First-principles data

compound	space group	theory	electron effective mass for density of states calculations [m_0]	effective density of states in the conduction band at room temperature [per cm³]	spacing of the two lowest CBs [eV]	effective mass (holes) [m_0]	hole DOS mass mdh [m_0]	VB effective density of states at room temperature [per cm³]
Cs3ErY2S6	C2/m	r2SCAN+rVV10	1.2	3.2e+19	0.58	1.0	1.9	6.8e+19